First-principles data

A neutral manganese vacancy (V_Mn) in Nb2Mn3Ge (R-3m) (24-site supercell, all Δμ = 0 relative to the elemental phases) was studied in PET-OMat-S (machine-learned potential), where its formation enthalpy equals 2.12 eV.

A neutral iron-on-manganese antisite (Fe_Mn) in ScMnFe4 (F-43m) (24-site supercell, all Δμ = 0 relative to the elemental phases) was studied in r2SCAN+rVV10, where its formation enthalpy equals -0.04 eV.

A neutral Rh vacancy (next to 4 Pt, 4 Rh and 4 V) in VRh2Pt (Ama2) (32-atom cell, from the pure elements) was studied in DFT-HSE06 (remark: doubtful: it includes the strain energy of another functional's geometry), where its formation enthalpy equals 2.20 eV.

A neutral hafnium vacancy (V_Hf) (site 1 of 2) in Hf2Zr2MoC5 (R3m) (30-site supercell, all Δμ = 0 relative to the elemental phases) was studied in OFR2 (remark: doubtful: it includes the strain energy of another functional's geometry), where its formation enthalpy equals 9.27 eV.